We ran SCAN on Ti2SrBaO6 (space group No. 123) (remark: doubtful: it includes the strain energy of another functional's geometry) and found that its formation energy per atom is -3.5 eV/atom.

When a (11-20)-oriented InAlSbBi surface (space group No. 160) (film thickness 6.9 Å) is calculated with HSE06, the valence band maximum below the vacuum level is 4.8 eV.